Calculated properties

When the (110) surface of PtCu4 (space group I4/mmm) (7.7 Å film) is calculated with DFT-r2SCAN, the average nearest-neighbor distance is 2.463 angstrom, the film thickness t from the outermost nuclear positions is 5.849 angstrom and the minimum distance between any two atoms is 2.430 angstrom.
We ran DFT-r2SCAN on the (100) surface of Nb4CrN5 (space group I4/m) (10.3 Å film) and found that its density of states within about 0.2 eV of the Fermi energy is 0.327 states/eV per atom and its spin polarization around the Fermi energy is 14.27 %.
When Co4Sc3YMg6 (space group Cm, no. 8) is calculated with r2SCAN+rVV10, the cell volume per atom is 19.5 Å³/atom.
When ZnAuCa4 (110) (space group P4/mmm, no. 123) (10.3 Å slab) is calculated with rev-vdW-DF2 (remark: doubtful: it includes the strain energy of another functional's geometry), the γ_surf is 0.66 J/m2.
When Ga2In3Te5 (110) (space group I4/mmm, no. 139) (6.1 Å slab) is calculated with v2-sregTM (remark: doubtful), the density of states within about 0.2 eV of the Fermi energy is 0.367 states/eV per atom.
When Y incorporated on the Hf sublattice in CrHfSi (space group Pnma, no. 62) (site fraction 1/8) is calculated with r2SCAN+rVV10, the density of states within about 0.4 eV of the Fermi energy is 0.522 states/eV per atom.
When GaCo8 (space group I4/mmm, no. 139) is calculated with DFT-HSE06, the calculated bandgap energy is 0.00 eV.
We ran r2SCAN+D4 on BeCN2 (110) (space group I-42d, no. 122) (10.9 Å slab) (remark: doubtful: it includes the strain energy of another functional's geometry) and found that its γ_surf is 0.44 J/m2.